Ag3CdNiSe4 [#215], magnetic moments reversed on every other (111) plane by RPBE → net spin moment 0.00 Bohr magnetons per atom
Li3BiNi2O6 [C2/m] by PBE+U → formation energy from the elements -1.71 eV/atom